First-principles data

crystal; symmetry; case; method; remark; result
Ba3HfTi2O9; Cmm2; -; PBE; -; hole mass (harmonic mean over directions) 1.149 m_e
WMo3Te8; Pmm2; -; PBE; doubtful; hole mass (harmonic mean over directions) 1.438 m_e
SrPbSnTiO6; I-4; (100) in-plane biaxial strain of -1.5%; PBE; doubtful; hole mass (harmonic mean over directions) 1.319 m_e
HfZr3O8; P-4m2; (001) in-plane biaxial strain of +0.8%; PW91; doubtful; hole mass (harmonic mean over directions) 1.473 m_e
CdZnTe2; R3m; (0001) in-plane biaxial strain of -3.6%; revTPSS; -; hole mass (harmonic mean over directions) 0.198 m_e
CaPbF4; R-3m; -; PBE; -; "hole mass (harmonic mean over directions) 5.165 m_e; shear modulus (Hill average) 25.51 GPa; Young's modulus (Hill average) 68.41 GPa; elastic constant C11 98.67 GPa; elastic constant C12 55.74 GPa"
CdZn5S3Se3; Cm; -1.5% biaxial strain in the (001) plane, other dimensions held; PBEsol; -; "hole mass (harmonic mean over directions) 0.331 m_e; energy relative to the unstrained cell 5.339 meV/atom; mean in-plane stress, positive in tension -2.463 GPa"
cubic cesium lead chloride; Pm-3m; -; LDA; -; hole mass (harmonic mean over directions) 0.122 m_e
BaSrTi2O6 (BST50); P4mm; -; PBE; doubtful; hole mass (harmonic mean over directions) 1.284 m_e
Li4H3O3I; P21/m; -; PW91; doubtful; hole mass (harmonic mean over directions) 1.971 m_e
Ta2O5 (tantalum pentoxide); Pmmn; (100) in-plane biaxial strain of -2.25%; rev-vdW-DF2; -; hole mass (harmonic mean over directions) 2.002 m_e
Cd3Be3S5Se; P3m1; -; GLLB-SC; -; hole mass (harmonic mean over directions) 0.657 m_e
ScInN2; C2/m; -; r2SCAN; -; hole mass (harmonic mean over directions) 0.554 m_e
KAuS5; Ibam; shear strain of +1.2% between the [010] and [001] directions; PBEsol; doubtful: the differences between the cells may be largely numerical noise or rounding; hole mass (harmonic mean over directions) 1.654 m_e
Ga3AlO6; Cm; +1.5% shear strain between [100] and [010]; WC; -; hole mass (harmonic mean over directions) 3.367 m_e
Ge6SSe3Te2; Pm; -; mBJ; -; hole mass (harmonic mean over directions) 0.059 m_e
Ga2AlAs3; Cm; ordered, space group Cm, 50% unlike pairs; PBE+D3(BJ); -; hole mass (harmonic mean over directions) 0.120 m_e
Ba3SO6; -; sheet; PBEsol; doubtful; hole mass (harmonic mean over directions) 1.878 m_e
In4GaAl2P7; R3m; +3% uniaxial strain along [11-20], other dimensions held; PBE; -; "hole mass (harmonic mean over directions) 0.175 m_e; energy relative to the unstrained cell 7.692 meV/atom; uniaxial stress, positive in tension 3.386 GPa"
MgSnF4; Pmn21; -; rev-vdW-DF2; doubtful; hole mass (harmonic mean over directions) 2.946 m_e
RbAgO; I4/mmm; on the lattice of CsAgO; LDA; doubtful; hole mass (harmonic mean over directions) 3.376 m_e
AlIn3P4; P-43m; -; LDA; -; hole mass (harmonic mean over directions) 0.226 m_e
In3GaN4; P3m1; -; LAK; -; hole mass (harmonic mean over directions) 0.182 m_e
Pb3ZrTi2O9; Cmmm; -; r²SCAN+rVV10; doubtful; hole mass (harmonic mean over directions) 0.497 m_e
ScIn2GaO6; R3; -; vdW-DF2; doubtful; hole mass (harmonic mean over directions) 1.944 m_e
PbSbS2Br; C2/m; +1% [100] uniaxial strain; PBEsol; -; "hole mass (harmonic mean over directions) 0.825 m_e; energy relative to the unstrained cell 0.333 meV/atom; uniaxial stress, positive in tension 0.389 GPa"
HgCd4Te5; I-4; on the lattice of HgZn4Te5; PBEsol; -; hole mass (harmonic mean over directions) 0.144 m_e
SnWO5; Pm; +3.6% uniaxial strain along [001], other dimensions held; PBEsol; doubtful; "hole mass (harmonic mean over directions) 2.086 m_e; energy relative to the unstrained cell 8.296 meV/atom"
GaAl3O6; R3; (0001) in-plane biaxial strain of +2.4%; r2SCAN; -; hole mass (harmonic mean over directions) 1.011 m_e
MgLa2P2Te; P-6m2; -; PBE; -; hole mass (harmonic mean over directions) 0.549 m_e
Pb2HfZrO6; Fm-3m; at the lattice parameters of Pb2HfTiO6; r2SCAN; -; hole mass (harmonic mean over directions) 0.449 m_e
KLaHfTiO6; F-43m; at a pressure of 3 GPa; r2SCAN; doubtful; hole mass (harmonic mean over directions) 1.296 m_e